orthorhombic WMoRuPt (Ama2)
functional: PBEsol
volume: 14.9 Å³/atom

hexagonal TiIrPt (P63/mmc)
functional: PBEsol
volume: 14.7 Å³/atom

rhombohedral B2PSb (R3m), +2% uniaxial strain along [11-20]
functional: SevenNet-l3i5+D3(BJ) (machine-learned potential)
volume: 14.4 Å³/atom

MgCuPd2 (P4/mmm)
functional: HSE06
volume: 14.4 Å³/atom